We ran DFT (r2SCAN) on MgTa2O6 in P321 and found that its net magnetic moment μ is 0.00 Bohr magnetons per atom.